{"compound": "zinc blende SZn", "space_group": "F-43m, cubic", "system": "substitutional Sn impurity at the S site", "method": "DD-RSH-CAM", "distance from the Sn atom to its nearest neighbour, Zn (charge 0) [Å]": 2.50, "displacement of the Sn atom from the lattice site (charge 0) [Å]": 0.04, "distance from the Sn atom to its nearest neighbour, Zn (charge -1) [Å]": 2.45, "displacement of the Sn atom from the lattice site (charge -1) [Å]": 0.07, "distance from the Sn atom to its nearest neighbour, Zn (charge -2) [Å]": 2.42, "displacement of the Sn atom from the lattice site (charge -2) [Å]": 0.06}